[HSE06-D3(BJ)//r²SCAN+rVV10] H/Ge(001)-(2×1), neutral Pb atom on Ge's site, A = 1.28 nm² per surface cell (remark: r2SCAN+rVV10 missed its lab check): segregation energy from layer 9 to layer 6, negative if favorable = -0.01 eV